BaSc2Te4 (space group Pnma), La_Ba by HSE06 hybrid DFT => E(0/+) - E_VBM 1.02 eV, E_CBM - E(0/+) 0.02 eV